Calculated properties

crystal & symmetry & case & method & remark & result & expt. \\
\hline
intermetallic Mg$_3$AuAg$_2$ & P4/mmm & - & PBEsol & - & K$_0$ 79 GPa & - \\
calcium osmium oxide (CaOsO$_4$) & I4$_1$/a & - & PBEsol+SOC & - & largest on-site spin moment 0.965 μB; maximum magnitude of the site-projected orbital moment 0.151 μB & - \\
MgVCl6 & R-3 & - & r2SCAN & without LO-TO splitting & highest-frequency Γ mode without LO–TO splitting 335 cm-1 & - \\
BaCa2SeO6 & R-3 & - & HSE06 & without LO-TO splitting & highest-frequency Γ mode without LO–TO splitting 715 cm-1 & - \\
ordered Ga$_{0.2}$Al$_{0.8}$N & I-4 & at 2.5 GPa & r2SCAN & - & volume change -1.163 % & - \\
barium silver tin sulfide (BaAg$_2$SnS$_4$) & I222 & -1.2% [010] uniaxial strain & HSE06 & - & lowest q = 0 optical phonon frequency ν$_{opt}$ (minus sign if imaginary) 41.09 cm-1 & - \\
CdTe (cadmium telluride) & - & (111)-plane biaxial strain: +2%, cell clamped out of plane & HSE06 & - & computed energy band gap 1.33 eV & unstrained CdTe (sphalerite, F-43m): band gap = 1.5 eV (at Γ) \\
ordered In$_{0.25}$Al$_{0.75}$P$_{0.75}$As$_{0.25}$ & Pmm2 & - & HSE06 & - & computed direct band gap 2.229 eV & - \\
Pt$_3$Se$_2$S$_6$ & P1 & - & MACE-MPA-0 (machine-learned potential) & - & Debye temperature Θ$_D$ from the average sound velocity 282.7 K & - \\
potassium sodium arsenide (KNa$_2$As) & Pmmn & - & HSE03 & doubtful & direction-averaged hole mass m$_h$ (harmonic mean) 0.275 m₀ & - \\
IrRh3 & I4/mmm & - & WC & - & density of states N(E) averaged over approximately E$_F$ ± 0.2 eV 1.182 states/eV per atom; mean carrier speed at the Fermi energy 4.941 10⁵ m/s & - \\
Y2OsAgC & P4/mmm & - & LDA & - & density of states N(E) averaged over approximately E$_F$ ± 0.2 eV 0.433 states/eV per atom & - \\
intermetallic CuZnBi & F-43m & in the CuSnBi lattice & r2SCAN & - & computed energy band gap 0.00 eV & - \\
iron hafnium silicide (Fe$_4$HfSi$_3$) & P4/mmm & -3% (001) biaxial strain & PBEsol & - & lowest q = 0 optical phonon frequency ν$_{opt}$ (minus sign if imaginary) 171.7 cm-1 & - \\
Hg$_3$Cd$_3$S$_5$Se & P3m1 & - & PET-OMAD-S (machine-learned potential) & - & elastic constant C$_{44}$ 12.56 GPa; Poisson's ratio (Hill) 0.380; longitudinal sound velocity v$_l$ (polycrystalline) 3.480 km/s; polycrystalline transverse sound velocity 1.532 km/s; Debye temperature Θ$_D$ from the average sound velocity 174.8 K & - \\
CdPSeS2 & C2/m & - & r2SCAN+D3(BJ) & - & cell volume per atom 23.3 A^3/atom & - \\